First-principles data

zinc-blende BP (No. 216), aluminum interstitial (Al$_{i}$), charge +3 by HSE06 (partly with r2SCAN force constants) + T-matrix (remark: not checked against measurements; from a small supercell, whose images affect the defect strongly) -> ν$_{res}$, lowest resonant scattering frequency of phonons, sharp or broad, from phase shifts 9.9 THz
3C-SiC (No. 216), gallium atom occupying a carbon lattice site (Ga$_{C}$), charge +1, 2 unpaired electrons by PBEsol (partly with r2SCAN force constants) + T-matrix (remark: not checked against measurements; the defect's scattering is probably a little low; a charged defect's resonance can depend on the cell's size; leaves out scattering by the defect's spin or reorientation; rough, as its electronic state depends on the k-points; sensitive to a small gap between the defect's levels) -> ν$_{res}$, lowest resonant scattering frequency of phonons, sharp or broad, from phase shifts 3.8 THz
alpha-Al$_{2}$O$_{3}$ (No. 167), lead atom occupying an aluminum lattice site (Pb$_{Al}$), charge +1 by r2SCAN + T-matrix (remark: not checked against measurements; the defect's scattering is probably a little low; a charged defect's resonance can depend on the cell's size) -> ν$_{res}$, lowest resonant scattering frequency of phonons, sharp or broad, from phase shifts 3.2 THz
wurtzite GaN (P63mc), interstitial O, charge -2 by r2SCAN + T-matrix (remark: not checked against measurements; the defect's scattering is probably a little low; a charged defect's resonance can depend on the cell's size) -> ν$_{res}$, lowest resonant scattering frequency of phonons, sharp or broad, from phase shifts 3.7 THz
wurtzite AlN, magnesium interstitial (Mg$_{i}$), neutral by PBEsol (partly with r2SCAN force constants) + T-matrix (remark: not checked against measurements) -> ν$_{res}$, lowest resonant scattering frequency of phonons, sharp or broad, from phase shifts 4.1 THz
diamond cubic Si, niobium substitutional (Nb$_{Si}$), charge -1, 2 unpaired electrons by HSE06 (partly with r2SCAN force constants) + T-matrix (remark: not checked against measurements; leaves out scattering by the defect's spin or reorientation; from a small supercell, whose images affect the defect strongly) -> ν$_{res}$, lowest resonant scattering frequency of phonons, sharp or broad, from phase shifts 2.3 THz
alpha-Ga$_{2}$O$_{3}$ (No. 167), arsenic atom occupying an oxygen lattice site (As$_{O}$), charge +5, As relaxed off the site, like an interstitial beside a vacancy by HSE06 (partly with r2SCAN force constants) + T-matrix (remark: not checked against measurements; the defect's scattering is probably a little low; a charged defect's resonance can depend on the cell's size; rough, as a distortion around the defect is nearly unstable) -> ν$_{res}$, lowest resonant scattering frequency of phonons, sharp or broad, from phase shifts 1.5 THz
β-Si$_{3}$N$_{4}$, hafnium atom occupying a silicon lattice site (Hf$_{Si}$), charge -2 by r2SCAN + T-matrix (remark: not checked against measurements; the defect's scattering is probably a little low; a charged defect's resonance can depend on the cell's size; this method makes the pure crystal's conductivity far too high) -> ν$_{res}$, lowest resonant scattering frequency of phonons, sharp or broad, from phase shifts 3.1 THz
ZnInGaO4 (R3m), Hf on Zn's site, ordered model, charge +2 by PBEsol (partly with r2SCAN force constants) + T-matrix (remark: not checked against measurements; the defect's scattering is probably a little low; a charged defect's resonance can depend on the cell's size; the real, disordered material conducts heat much less well) -> ν$_{res}$, lowest resonant scattering frequency of phonons, sharp or broad, from phase shifts 2.5 THz
diamond (C), Mn on C's site, charge +1, 2 unpaired electrons by r2SCAN + T-matrix (remark: not checked against measurements; leaves out scattering by the defect's spin or reorientation) -> ν$_{res}$, lowest resonant scattering frequency of phonons, sharp or broad, from phase shifts 7.2 THz
monoclinic HfO$_{2}$, hydrogen atom occupying an oxygen lattice site (H$_{O}$), threefold O site, charge -1, H relaxed off the site by r2SCAN + T-matrix (remark: not checked against measurements; the defect's scattering is probably a little low; a charged defect's resonance can depend on the cell's size; the change in the bonds probably reaches beyond the atoms calculated; the host's anharmonic force constants fit less well than usual) -> ν$_{res}$, lowest resonant scattering frequency of phonons, sharp or broad, from phase shifts 2.3 THz